Crystal, Symmetry, Theory, V/N [Å³/atom]
monoclinic CsKZrSe3, "C2/c, no. 15", r²SCAN+rVV10, 34
C-type InP3O9, -, r2SCAN meta-GGA, 13
Cu4MnCl6F, F-43m, r²SCAN+U, 22
Ca2ZnIn5, I4/mmm, r2SCAN meta-GGA, 25
monoclinic AgSnSbSe3, "P21/m, no. 11", r²SCAN+rVV10, 26
Li3Ni(CO3)(PO4), P21/m, r²SCAN+U, 10
trigonal KErSnI6, "P312, no. 149", r²SCAN+rVV10, 44
hexagonal Ti4AuGeN2, "P-6m2, no. 187", r2SCAN meta-GGA, 13
La15Mg4Al, P4/mmm, r2SCAN meta-GGA, 33
tetragonal CaNi2GeP, "I4mm, no. 107", r2SCAN meta-GGA, 15
tetragonal CeIrAl4Si2, "P4/mmm, no. 123", r2SCAN meta-GGA, 18
Lu-123 (Ba2LuCu3O7), -, r2SCAN meta-GGA, 13
SrAu4Sn12, Im-3, r2SCAN meta-GGA, 26
hexagonal La2RhSi3, "P6/mmm, no. 191", r2SCAN meta-GGA, 22
tetragonal ordered NiIn0.2Al0.8, "P4/mmm, no. 123", r2SCAN meta-GGA, 12
Cs4Ca3H10, I4/mmm, r2SCAN meta-GGA, 21